GaSb (space group F-43m), under a constant hydrostatic tension of 2 GPa, in tension along [111], other stresses relaxed, stress and strain counted from the hydrostatic state
functional: PBEsol
true axial stress σ<sub>t</sub> under 1% tensile strain: 0.84 GPa
true axial stress σ<sub>t</sub> under 2.5% tensile strain: 2.06 GPa
true axial stress σ<sub>t</sub> under 5% tensile strain: 3.86 GPa
true axial stress σ<sub>t</sub> under 7.5% tensile strain: 5.37 GPa
true axial stress σ<sub>t</sub> under 10% tensile strain: 6.56 GPa
true axial stress σ<sub>t</sub> under 12.5% tensile strain: 7.30 GPa

germanium telluride (GeTe) (space group R3m), polar rhombohedral phase, uniaxial tensile stress along [2-1-13], lateral stresses relaxed
functional: PBEsol
true axial stress σ<sub>t</sub> under 1% tensile strain: 0.51 GPa
true axial stress σ<sub>t</sub> under 2.5% tensile strain: 1.17 GPa
true axial stress σ<sub>t</sub> under 5% tensile strain: 2.03 GPa
true axial stress σ<sub>t</sub> under 7.5% tensile strain: 2.63 GPa
true axial stress σ<sub>t</sub> under 10% tensile strain: 2.99 GPa
true axial stress σ<sub>t</sub> under 12.5% tensile strain: 3.18 GPa

TiN (space group Fm-3m), ordered alloy with Zr on 1 of 8 Ti sites, neutral Ti7ZrN8 cell of symmetry Fm-3m, in tension along [100], other stresses relaxed
functional: PBEsol
true axial stress σ<sub>t</sub> under 13.8% tensile strain: 34.2 GPa
true axial stress σ<sub>t</sub> under 15% tensile strain: 34.1 GPa
true axial stress σ<sub>t</sub> under 17.5% tensile strain: 33.4 GPa
true axial stress σ<sub>t</sub> under 20% tensile strain: 32.3 GPa

molybdenum (Mo) (space group Im-3m), ordered alloy with selenium at a site fraction x = 1/16 on the molybdenum sublattice, neutral Mo<sub>15</sub>Se supercell, space group Pm-3m, uniaxial tension along [100], transverse stresses relaxed
functional: r2SCAN
true axial stress σ<sub>t</sub> under 13.3% tensile strain: 25.0 GPa
true axial stress σ<sub>t</sub> under 15% tensile strain: 24.5 GPa
true axial stress σ<sub>t</sub> under 17.5% tensile strain: 20.5 GPa

vanadium carbide (VC) (space group Fm-3m), stretched along [100], otherwise unconstrained
functional: PBEsol
true axial stress σ<sub>t</sub> under 1% tensile strain: 6.19 GPa
true axial stress σ<sub>t</sub> under 2.5% tensile strain: 14.3 GPa

BeO (space group P63mc), wurtzite structure, in tension along [2-1-10], other stresses relaxed
functional: PBEsol
remark: past the first instability in r2SCAN
true axial stress σ<sub>t</sub> under 22.5% tensile strain: 43.5 GPa
true axial stress σ<sub>t</sub> under 25% tensile strain: 44.1 GPa
true axial stress σ<sub>t</sub> under 27.5% tensile strain: 44.1 GPa
true axial stress σ<sub>t</sub> under 30% tensile strain: 43.6 GPa
true axial stress σ<sub>t</sub> under 32.5% tensile strain: 41.1 GPa

rhodium aluminide (RhAl) (space group Pm-3m), stretched along [100], otherwise unconstrained
functional: RPBE
remark: past the first instability in r2SCAN
true axial stress σ<sub>t</sub> under 27.5% tensile strain: 24.8 GPa
true axial stress σ<sub>t</sub> under 30% tensile strain: 26.7 GPa
true axial stress σ<sub>t</sub> under 32.5% tensile strain: 28.4 GPa
true axial stress σ<sub>t</sub> under 35% tensile strain: 30.3 GPa
true axial stress σ<sub>t</sub> under 37.5% tensile strain: 32.1 GPa
true axial stress σ<sub>t</sub> under 40% tensile strain: 33.8 GPa

Ru (space group P63/mmc), ordered alloy with Al on 1 of 16 Ru sites, neutral Ru15Al cell of symmetry P-6m2, in tension along [0001], other stresses relaxed
functional: PBEsol
true axial stress σ<sub>t</sub> under 1% tensile strain: 5.05 GPa
true axial stress σ<sub>t</sub> under 2.5% tensile strain: 12.1 GPa
true axial stress σ<sub>t</sub> under 5% tensile strain: 22.2 GPa
true axial stress σ<sub>t</sub> under 7.5% tensile strain: 30.3 GPa
true axial stress σ<sub>t</sub> under 10% tensile strain: 34.7 GPa
true axial stress σ<sub>t</sub> under 12.5% tensile strain: 36.0 GPa

silicon carbide (SiC) (space group F-43m), constant hydrostatic P = −2 GPa, tension ∥ [100], other σ<sub>ij</sub> relaxed, σ and ε referenced to the state under P alone
functional: RPBE
true axial stress σ<sub>t</sub> under 30% tensile strain: 81.5 GPa
true axial stress σ<sub>t</sub> under 32.5% tensile strain: 82.7 GPa
true axial stress σ<sub>t</sub> under 35% tensile strain: 82.2 GPa
true axial stress σ<sub>t</sub> under 37.5% tensile strain: 80.5 GPa

W (space group Im-3m), ordered alloy with Cu on 1 of 16 W sites, neutral W15Cu cell of symmetry Pm-3m, in tension along [100], other stresses relaxed
functional: r2SCAN
true axial stress σ<sub>t</sub> under 1% tensile strain: 3.81 GPa
true axial stress σ<sub>t</sub> under 2.5% tensile strain: 9.00 GPa
true axial stress σ<sub>t</sub> under 5% tensile strain: 16.3 GPa
true axial stress σ<sub>t</sub> under 7.5% tensile strain: 21.6 GPa
true axial stress σ<sub>t</sub> under 10% tensile strain: 24.4 GPa
true axial stress σ<sub>t</sub> under 12.5% tensile strain: 25.3 GPa

ruthenium dioxide (RuO<sub>2</sub>) (space group P4<sub>2</sub>/mnm), rutile-type structure, uniaxial tension along [100], other stresses relaxed
functional: r2SCAN
remark: run without spin, though a magnetic state lies lower at the highest stress
true axial stress σ<sub>t</sub> under 15% tensile strain: 26.9 GPa

aluminum nitride (AlN) (space group F-43m), stretched along [100], otherwise unconstrained
functional: r2SCAN
remark: past the first instability in r2SCAN
true axial stress σ<sub>t</sub> under 22.5% tensile strain: 63.9 GPa
true axial stress σ<sub>t</sub> under 25% tensile strain: 70.7 GPa
true axial stress σ<sub>t</sub> under 27.5% tensile strain: 76.9 GPa
true axial stress σ<sub>t</sub> under 30% tensile strain: 82.4 GPa
true axial stress σ<sub>t</sub> under 32.5% tensile strain: 87.2 GPa
true axial stress σ<sub>t</sub> under 35% tensile strain: 91.1 GPa

zinc oxide (ZnO) (space group P6<sub>3</sub>mc), B4 phase, fixed isotropic pressure 8 GPa, tensile axis [0001], all other stresses relaxed, hydrostatic state as the reference for stress and strain
functional: PBEsol
true axial stress σ<sub>t</sub> under 15% tensile strain: 29.2 GPa
true axial stress σ<sub>t</sub> under 17.5% tensile strain: 34.6 GPa
true axial stress σ<sub>t</sub> under 20% tensile strain: 39.2 GPa
true axial stress σ<sub>t</sub> under 22.5% tensile strain: 41.5 GPa
true axial stress σ<sub>t</sub> under 23.8% tensile strain: 41.3 GPa
true axial stress σ<sub>t</sub> under 25% tensile strain: 37.8 GPa

GaN (space group P63mc), ordered alloy with Sc on 1 of 8 Ga sites, wurtzite structure, neutral Ga7ScN8 cell of symmetry P3m1, in tension along [0001], other stresses relaxed
functional: RPBE
true axial stress σ<sub>t</sub> under 1% tensile strain: 2.56 GPa
true axial stress σ<sub>t</sub> under 2.5% tensile strain: 6.34 GPa
true axial stress σ<sub>t</sub> under 5% tensile strain: 12.4 GPa
true axial stress σ<sub>t</sub> under 7.5% tensile strain: 17.7 GPa
true axial stress σ<sub>t</sub> under 10% tensile strain: 21.6 GPa
true axial stress σ<sub>t</sub> under 12.5% tensile strain: 23.1 GPa

hafnium nitride (HfN) (space group Fm-3m), stretched along [111], otherwise unconstrained
functional: RPBE
remark: past the first instability in r2SCAN
true axial stress σ<sub>t</sub> under 35% tensile strain: 81.8 GPa
true axial stress σ<sub>t</sub> under 37.5% tensile strain: 84.1 GPa
true axial stress σ<sub>t</sub> under 40% tensile strain: 85.4 GPa
true axial stress σ<sub>t</sub> under 42.5% tensile strain: 86.1 GPa
true axial stress σ<sub>t</sub> under 45% tensile strain: 85.6 GPa
true axial stress σ<sub>t</sub> under 47.5% tensile strain: 84.3 GPa

indium arsenide (InAs) (space group F-43m), constant hydrostatic P = 8 GPa, tension ∥ [100], other σ<sub>ij</sub> relaxed, σ and ε referenced to the state under P alone
functional: r2SCAN
true axial stress σ<sub>t</sub> under 1% tensile strain: 0.49 GPa
true axial stress σ<sub>t</sub> under 2.5% tensile strain: 1.28 GPa
true axial stress σ<sub>t</sub> under 5% tensile strain: 2.77 GPa
true axial stress σ<sub>t</sub> under 7.5% tensile strain: 4.48 GPa
true axial stress σ<sub>t</sub> under 10% tensile strain: 6.30 GPa
true axial stress σ<sub>t</sub> under 12.5% tensile strain: 8.27 GPa

osmium (Os) (space group P6<sub>3</sub>/mmc), stretched along [2-1-10], otherwise unconstrained
functional: r2SCAN
true axial stress σ<sub>t</sub> under 13.8% tensile strain: 39.8 GPa
true axial stress σ<sub>t</sub> under 15% tensile strain: 37.8 GPa

ruthenium monosilicide (RuSi) (space group Pm-3m), strained along the (111) plane normal, no lateral cell relaxation
functional: RPBE
remark: past the first instability in r2SCAN
true axial stress σ<sub>t</sub> under 9% tensile strain: 20.2 GPa
true axial stress σ<sub>t</sub> under 12% tensile strain: 23.6 GPa
true axial stress σ<sub>t</sub> under 15% tensile strain: 26.0 GPa
true axial stress σ<sub>t</sub> under 18% tensile strain: 27.6 GPa
true axial stress σ<sub>t</sub> under 21% tensile strain: 28.6 GPa
true axial stress σ<sub>t</sub> under 24% tensile strain: 29.2 GPa

yttrium oxide (Y<sub>2</sub>O<sub>3</sub>) (space group Ia-3), C-type structure, uniaxial tensile stress along [100]
functional: RPBE
remark: past the peak, where the crystal may have given way; past the first instability in r2SCAN
true axial stress σ<sub>t</sub> under 21.9% tensile strain: 31.1 GPa

vanadium disilicide (VSi<sub>2</sub>) (space group P6<sub>2</sub>22), C40 structure, uniaxial tension along [2-1-10], all other stress components relaxed
functional: RPBE
true axial stress σ<sub>t</sub> under 15% tensile strain: 26.8 GPa
true axial stress σ<sub>t</sub> under 17.5% tensile strain: 27.5 GPa
true axial stress σ<sub>t</sub> under 20% tensile strain: 27.5 GPa
true axial stress σ<sub>t</sub> under 22.5% tensile strain: 26.9 GPa

barium fluoride (BaF<sub>2</sub>) (space group Fm-3m), C1 (fluorite) structure, fully relaxed tensile deformation in the [100] direction
functional: PBEsol
true axial stress σ<sub>t</sub> under 1% tensile strain: 0.67 GPa
true axial stress σ<sub>t</sub> under 2.5% tensile strain: 1.70 GPa
true axial stress σ<sub>t</sub> under 5% tensile strain: 3.45 GPa
true axial stress σ<sub>t</sub> under 7.5% tensile strain: 5.28 GPa
true axial stress σ<sub>t</sub> under 10% tensile strain: 7.17 GPa
true axial stress σ<sub>t</sub> under 12.5% tensile strain: 9.14 GPa

silicon nitride (Si<sub>3</sub>N<sub>4</sub>) (space group P31c), α-Si<sub>3</sub>N<sub>4</sub> prototype, [0001] tension, other five stress components relaxed
functional: r2SCAN
true axial stress σ<sub>t</sub> under 1% tensile strain: 4.18 GPa
true axial stress σ<sub>t</sub> under 2.5% tensile strain: 10.2 GPa
true axial stress σ<sub>t</sub> under 5% tensile strain: 19.6 GPa
true axial stress σ<sub>t</sub> under 7.5% tensile strain: 28.1 GPa
true axial stress σ<sub>t</sub> under 10% tensile strain: 35.8 GPa
true axial stress σ<sub>t</sub> under 12.5% tensile strain: 42.6 GPa

titanium dioxide (TiO<sub>2</sub>) (space group I4<sub>1</sub>/amd), anatase, uniaxial-stress tensile loading along [001]
functional: PBEsol
true axial stress σ<sub>t</sub> under 1% tensile strain: 1.05 GPa
true axial stress σ<sub>t</sub> under 2.5% tensile strain: 2.56 GPa
true axial stress σ<sub>t</sub> under 5% tensile strain: 4.99 GPa
true axial stress σ<sub>t</sub> under 7.5% tensile strain: 7.39 GPa
true axial stress σ<sub>t</sub> under 10% tensile strain: 9.74 GPa
true axial stress σ<sub>t</sub> under 12.5% tensile strain: 12.0 GPa